CaMnNiGe2 (space group P4/nmm) by DFT (r2SCAN) -> heat of formation -0.5 eV per atom
Ca1 La3 Sb2 (space group I4mm) by DFT (r2SCAN) -> cell volume per atom 33 Å³/atom
MgAlCH (space group P6₃mc) by DFT (r2SCAN) -> cell volume per atom 11 Å³/atom
Ba1 Bi2 Pb2 Sb2 (space group R3̄m) by DFT (r2SCAN) -> cell volume per atom 37 Å³/atom